First-principles data

Formula & Space group & Method & Largest phonon frequency in the Brillouin zone [cm-1] & Average phonon wavenumber [cm-1] & Debye temp. (from avg. phonon frequency) [K] & Largest phonon band gap [cm-1] & E$_{ZPE}$ [meV per atom] & Specific heat at constant volume at 298 K [J g⁻¹ K⁻¹] \\
\hline
CoGa3 & P42/mnm & r²SCAN & 330 & 165 & 317 & 0 & 30.8 & 0.349 \\